Calculations on monoclinic Ca3HfZr2N6 [C2/m] with AM05 (remark: doubtful: it includes the strain energy of another functional's geometry) yield an alloy formation enthalpy from the R-3m parent compounds CaHfN2 and CaZrN2 of 0.894 meV/atom.